Task: estimate the rev-vdW-DF2 + harmonic transition-state theory result for oxygen in-diffusion at Pd(111) (the most weakly bound atom of an adsorbed layer of 5.0 O atoms/nm² (3 per cell), with the others left on the surface, from its most stable site on the surface to that up to 2.15 Å deep) (remark: not checked against measurements).
Answer: log10 of the rate coefficient in 1/s at 200 °C -0.2, log10 of the rate coefficient in 1/s at 300 °C 2.0 and log10 of the rate coefficient in 1/s at 400 °C 3.6

Q: What does transition-state theory on r2SCAN+rVV10 give for the reaction As-As + H2 → As-H + H-As of one molecule with one As-As bond in non-crystalline As2Se3 (at one 2.51 Å bond picked for a low transition state and as typical, with the attacked As bonded to 1 Se and 2 As, and the leaving As to 2 Se and 1 As at angles of 89° and 107° to the bond) (remark: not checked against measurements; a learned potential made the glass; other bonds change too; may be several orders of magnitude too high; no tunnelling or back reaction)?
A: The log10 of the rate constant in s⁻¹ from the pre-reaction complex at 25 °C is -18.8 and the log₁₀ of the pseudo-first-order rate constant per bond in s⁻¹, in equilibrium with gas at 1 bar and 25 °C is -26.2.

Task: estimate the BEEF-vdW + harmonic transition-state theory on rescaled rev-vdW-DF2 geometries and vibrations result for nitrogen in-diffusion at Ru(10-11) (the most weakly bound atom of an adsorbed layer of 4.5 N atoms/nm² (3 per cell), with the others left on the surface, from its most stable site on the surface to that up to 2.15 Å deep) (remark: not checked against measurements).
Answer: log10 of the rate coefficient in 1/s at 200 °C -5.4, log10 of the rate coefficient in 1/s at 300 °C -2.2 and log10 of the rate coefficient in 1/s at 400 °C 0.1